First-principles data

| compound | space group | functional | bulk modulus [GPa] |
|---|---|---|---|
| FeAsO4 | Cmcm | r2SCAN+U | 97 |